Calculations on a free-standing 2D crystal of W₃Mo₂S₁₀ with BLYP yield an ionization potential (IP) of 5.47 eV.
With HSE06 hybrid DFT, we obtain for hexagonal HgO a calculated widest DOS gap near the Fermi level E_F of 2.417 eV and a calculated ε(lowest unoccupied) − ε(highest occupied) of 2.417 eV. Measurements on HgO (Pnma) find a band gap of 2.19 eV (photoconductivity).
With GGA-PBEsol, we obtain for the (110) surface plane of Mn₄FeAl₅ (P4/mmm, tetragonal) (thickness t = 7.9 Å) an electronic density of states near the Fermi level (within about 0.2 eV) of 0.854 states/eV per atom, a spin polarisation near the Fermi level of -18.65 % and a max. atomic spin moment m_s of 2.842 Bohr magnetons.
With HSE06 hybrid DFT, we obtain for the (100) surface of WMo2O6 (P42/mnm) (9.8 Å film) (remark: doubtful: it includes the strain energy of another functional's geometry) a surface energy γ of 1.27 J/m2.
With SOGGA, we obtain for Mg₅Zn₄Al₄ (P-1, triclinic) an electronic density of states near the Fermi level (within about 0.4 eV) of 0.397 states/eV per atom.
Calculations on a tin atom occupying an aluminum lattice site (Sn_Al) in NiAl₂O₄ spinel (1-in-16 replacement) with r2SCAN meta-GGA (remark: doubtful: the cells may be in different spin or electronic states, so their differences needn't come from the stated change) yield a relative change in volume per atom of 2.616 %.
Calculations on a neutral Sb vacancy (site 4 of 4) in GaAl3Sb4 (Cc) (32-atom cell) with r2SCAN meta-GGA yield a mean outward NN displacement Δr around the defect of -0.267 angstrom and a maximum atomic displacement in the host lattice of 0.895 angstrom.
Calculations on a neutral yttrium monovacancy (V_Y) in YPd₂Al₃ (P6/mmm, hexagonal) (54 atoms per supercell, pure elements as reference) with GGA-PBEsol yield a formation energy of 4.82 eV.
Calculations on Te2O3F2 (P-1) with HISS yield a calculated widest DOS gap near the Fermi level E_F of 5.455 eV and a calculated ε(lowest unoccupied) − ε(highest occupied) of 5.455 eV.
With MS-PBEl, we obtain for a palladium atom occupying a copper lattice site (Pd_Cu) (site 2 of 5) in SrZrCu₁₀ (Pmmm, orthorhombic) (1-in-20 replacement) (remark: doubtful: it includes the strain energy of another functional's geometry) a ΔE_sub of -0.93 eV.
Calculations on the (11-20) surface plane of VTa₂NbC₄ (R3m, rhombohedral) (thickness t = 6.2 Å) with GGA-PBEsol yield a surface energy γ of 3.49 J/m2.
With TM, we obtain for a neutral Ag vacancy (site 1 of 3) in Pt3Ag5 (P4/mmm) (32-atom cell, Pt-rich) (remark: doubtful: it includes the strain energy of another functional's geometry) a formation energy of 1.23 eV.
Calculations on a rhenium atom occupying a manganese lattice site (Re_Mn) in MnI₄ (P-1, triclinic) (1-in-6 replacement) with rVV10 yield a cell parameter a of 6.915 angstrom, a b of 7.484 angstrom, a c lattice constant of 7.494 angstrom, an average distance from the impurity site to the 6 nearest atoms of 2.746 angstrom and a relative change in volume per atom of 0.553 %.
Calculations on an oxygen atom occupying a carbon lattice site (O_C) (site 1 of 5) in SiC (P3m1, trigonal) (1-in-35 replacement) with MACE-MPA-0 (machine-learned potential) yield a ΔE_sub of -1.23 eV.
With GGA-PBEsol, we obtain for a neutral carbon monovacancy (V_C) (next to 6 Ti) in Ti₂W₂C₃ (R3m, rhombohedral) (28 atoms/cell) (remark: doubtful: the average over energy may be far from the value at the Fermi level itself, and can even change the other way) an electronic density of states near the Fermi level (within about 0.4 eV) of 0.500 states/eV per atom.
With r2SCAN meta-GGA, we obtain for LiFePb₂O₆ (R3, rhombohedral) (remark: doubtful: the run may have ended in a false, metastable or unconverged electronic or spin state) a magnetic moment of 0.12 μB/atom.
With GGA-PBEsol, we obtain for a copper atom occupying a cobalt lattice site (Cu_Co) in CoGaGe (P4/nmm, tetragonal) (1-in-8 replacement) an electronic density of states near the Fermi level (within about 0.4 eV) of 0.471 states/eV per atom, a spin polarisation near the Fermi level of 0.16 %, a total spin magnetic moment of the cell of 2.638 Bohr magnetons and a max. atomic spin moment m_s of 0.587 Bohr magnetons.
With optB86b-vdW, we obtain for a neutral copper interstitial (Cuᵢ) in NbCl₂BrI (Immm, orthorhombic) (30 atoms/cell) a total spin magnetic moment of the cell of 0.954 Bohr magnetons and a max. atomic spin moment m_s of 0.234 Bohr magnetons.
With r2SCAN+D3(BJ), we obtain for a neutral selenium monovacancy (V_Se) (site 1 of 6) in TaSn₃S₂Se₆ (P3m1, trigonal) (48 atoms/cell) (remark: doubtful: the average over energy may be far from the value at the Fermi level itself, and can even change the other way) an electronic density of states near the Fermi level (within about 0.4 eV) of 0.145 states/eV per atom.
With TPSS, we obtain for the (11-20) surface plane of NaLiBe₂As₂ (P-3m1, trigonal) (thickness t = 9.5 Å) (remark: doubtful: it includes the strain energy of another functional's geometry) a surface energy γ of 0.59 J/m2.
Calculations on neutral antisite calcium on the iridium sublattice (Ca_Ir) in CaIr₄Zn₈ (I4/mmm, tetragonal) (26 atoms/cell) with HSE06 hybrid DFT yield an electronic density of states near the Fermi level (within about 0.4 eV) of 0.303 states/eV per atom.
Calculations on neutral antisite bismuth on the copper sublattice (Bi_Cu) in CaCu₂Bi₂O₄Se₂ (I4/mmm, tetragonal) (33 atoms per supercell, pure elements as reference) with PET-OMat-S (machine-learned potential) (remark: doubtful: it includes the strain energy of another functional's geometry) yield a formation energy of 1.33 eV.
With HISS+SOC, we obtain for the (100) surface plane of Al₂BAs₃ (Imm2, orthorhombic) (thickness t = 11.2 Å) an E_vac − E_CBM of 4.13 eV.
With HSE06 hybrid DFT, we obtain for the (10-10) surface plane of LuPdAl (P-62m, hexagonal) (thickness t = 12.4 Å) a calculated band-gap energy of 0.00 eV.
With GGA-PBEsol, we obtain for the (11-20) surface plane of Li₃SmBi₂ (P-3m1, trigonal) (thickness t = 4.7 Å) a mean nearest-neighbour (NN) spacing of 2.880 angstrom, a height difference between the highest and lowest nuclei in the film of 3.015 angstrom and a min. internuclear distance of 2.816 angstrom.
With MS1, we obtain for a gold atom occupying a platinum lattice site (Au_Pt) in PtAl₅ (I4/mcm, tetragonal) (1-in-4 replacement) (remark: doubtful) an electronic density of states near the Fermi level (within about 0.4 eV) of 0.218 states/eV per atom.
Calculations on BaAu₂P₄ (Fddd, orthorhombic) with N12-SX yield a calculated band-gap energy of 0.88 eV.
With vdW-DF2, we obtain for Sr₂Ca₂In₂N (I4₁/amd, tetragonal) a calculated band-gap energy of 0.00 eV.
With r2SCAN meta-GGA, we obtain for Fe₃InSnPb (Amm2, orthorhombic) a volume per atom of 19.1 Å^3/atom.
Calculations on the (10-10) surface of Cu5In (P-62m) (15.9 Å film) with DFT-LDA yield a workfunction of 4.59 eV.
With HSE06 hybrid DFT, we obtain for a neutral arsenic monovacancy (V_As) (next to 4 Al) in InAl₃P₂As₂ (Amm2, orthorhombic) (32 atoms per supercell, pure elements as reference) (remark: doubtful: it includes the strain energy of another functional's geometry) a formation energy of 4.81 eV.
With HSE06+D3(BJ), we obtain for an antimony atom occupying a selenium lattice site (Sb_Se) (next to 1 Sn and 2 V) in VSnS₂Se₂ (Cm, monoclinic) (1-in-12 replacement) a total spin magnetic moment of the cell of 9.335 Bohr magnetons and a max. atomic spin moment m_s of 1.835 Bohr magnetons.